the gas-phase dissociative ionization e⁻ + POCl2 → PCl2⁺ + O + 2 e⁻ / PBE0-D3(BJ)//ωB97X-D3(BJ) (remark: not checked against measurements) / 0 K thermochemical threshold energy: 13.47 eV
gas-phase dissociative electron attachment e⁻ + LaMe → La + CH3⁻ / ωB97M-V//ωB97X-D3(BJ) (remark: not checked against measurements; an atom's spin-orbit lowering may be too small) / 0 K thermochemical threshold energy: 2.62 eV
In⁻ production from gas-phase InF by electron attachment with F atom loss / B2GP-PLYP-D3(BJ)//ωB97X-D3(BJ) (remark: not checked against measurements; an atom's spin-orbit lowering may be too small) / 0 K thermochemical threshold energy: 5.12 eV
gas-phase dissociative ionization e⁻ + MgH(NEtMe) → Mg(NEtMe)⁺ (rearranged) + H + 2 e⁻ / CCSD(T)//ωB97X-D3(BJ) (remark: not checked against measurements) / 0 K thermochemical threshold energy: 9.60 eV
the gas-phase dissociative electron attachment e⁻ + SiH2FBr → SiHFBr⁻ + H / CCSD(T)//ωB97X-D3(BJ) (remark: not checked against measurements) / 0 K thermochemical threshold energy: 1.75 eV
gas-phase electron-impact dissociative ionization SnH$_{2}$(CO) + e⁻ → H⁺ + SnH(CO) + 2e⁻ / B2GP-PLYP-D3(BJ)//ωB97X-D3(BJ) (remark: not checked against measurements) / 0 K thermochemical threshold energy: 16.03 eV
the gas-phase ion-pair formation e⁻ + SiFBr2I → SiFBr2⁺ + I⁻ + e⁻ / ωB97M-V//ωB97X-D3(BJ) (remark: not checked against measurements) / 0 K thermochemical threshold energy: 7.99 eV
gas-phase dissociative ionization e⁻ + MoCl3(NCMe)2 → MoCl3(NCMe) + MeCN⁺ + 2 e⁻, NCMe: acetonitrile / PBE0-D3(BJ)//ωB97X-D3(BJ) (remark: not checked against measurements) / 0 K thermochemical threshold energy: 12.88 eV
gas-phase dissociative ionization e⁻ + TiCl3(acac) → TiCl3 + acac⁺ (rearranged) + 2 e⁻, acac: acetylacetonato / ωB97M-V//ωB97X-D3(BJ) (remark: not checked against measurements) / 0 K thermochemical threshold energy: 11.87 eV
reaction HCOCl(g) + e⁻ → HCO⁺(g) + Cl(g) + 2e⁻ / CCSD(T)//ωB97X-D3(BJ) (remark: not checked against measurements) / 0 K thermochemical threshold energy: 11.60 eV
gas-phase DEA reaction RuI$_{3}$ + e⁻ → RuI$_{2}$⁻ + I / r²SCAN-D4//ωB97X-D3(BJ) (remark: not checked against measurements) / 0 K thermochemical threshold energy: -0.78 eV
reaction IrH$_{3}$(g) + e⁻ → IrH$_{2}$⁺(g) + H(g) + 2e⁻ / PBE0-D3(BJ)//ωB97X-D3(BJ) (remark: not checked against measurements) / 0 K thermochemical threshold energy: 11.84 eV
gas-phase dissociative ionization e⁻ + HfCp2(NH2) → HfCp2 + NH2⁺ + 2 e⁻ / r²SCAN-D4//ωB97X-D3(BJ) (remark: not checked against measurements; a ground state's spin is unsure) / 0 K thermochemical threshold energy: 15.51 eV
the gas-phase ion-pair formation e⁻ + SOI2 → SI2⁺ + O⁻ + e⁻ / CCSD(T)//ωB97X-D3(BJ) (remark: not checked against measurements) / 0 K thermochemical threshold energy: 11.09 eV
dissociative (e,2e) ionization of gas-phase FeI(CO)$_{3}$ to CO⁺ and neutral FeI(CO)$_{2}$ / r²SCAN-D4//ωB97X-D3(BJ) (remark: not checked against measurements; a ground state's spin is unsure) / 0 K thermochemical threshold energy: 15.27 eV
gas-phase dissociative electron attachment e⁻ + Zr(OiPr)4 → Zr(OiPr)3 + OiPr⁻ / B2GP-PLYP-D3(BJ)//ωB97X-D3(BJ) (remark: not checked against measurements) / 0 K thermochemical threshold energy: 3.28 eV
gas-phase dissociative electron attachment e⁻ + SiCl(OMe)2 → Si(OMe)2 + Cl⁻ / ωB97M-V//ωB97X-D3(BJ) (remark: not checked against measurements) / 0 K thermochemical threshold energy: -0.99 eV
gas-phase dissociative ionization e⁻ + ZrCl4(NHMe2) → ZrCl4 + HNMe2⁺ + 2 e⁻ / ωB97M-V//ωB97X-D3(BJ) (remark: not checked against measurements) / 0 K thermochemical threshold energy: 9.30 eV
the gas-phase ion-pair formation e⁻ + GeHFCl2 → GeFCl2⁺ + H⁻ + e⁻ / B2GP-PLYP-D3(BJ)//ωB97X-D3(BJ) (remark: not checked against measurements) / 0 K thermochemical threshold energy: 11.70 eV
gas-phase dissociative ionization e⁻ + GeMe2I → GeMe2 + I⁺ + 2 e⁻ / r²SCAN-D4//ωB97X-D3(BJ) (remark: not checked against measurements; a structure keeps a stray imaginary mode) / 0 K thermochemical threshold energy: 12.53 eV
gas-phase electron-impact dissociative ionization HfBr$_{3}$ + e⁻ → Br⁺ + HfBr$_{2}$ + 2e⁻ / B2GP-PLYP-D3(BJ)//ωB97X-D3(BJ) (remark: not checked against measurements) / 0 K thermochemical threshold energy: 16.23 eV
the gas-phase ion-pair formation e⁻ + BCl3(PH3) → BCl2(PH3)⁺ + Cl⁻ + e⁻ / PBE0-D3(BJ)//ωB97X-D3(BJ) (remark: not checked against measurements) / 0 K thermochemical threshold energy: 7.07 eV
gas-phase ion-pair formation e⁻ + Ga(iPr)2 → Ga(iPr)⁺ + iPr⁻ + e⁻ / r²SCAN-D4//ωB97X-D3(BJ) (remark: not checked against measurements) / 0 K thermochemical threshold energy: 8.39 eV
gas-phase electron-impact dissociative ionization NbO$_{2}$Cl + e⁻ → Cl⁺ + NbO$_{2}$ + 2e⁻ / ωB97M-V//ωB97X-D3(BJ) (remark: not checked against measurements) / 0 K thermochemical threshold energy: 17.78 eV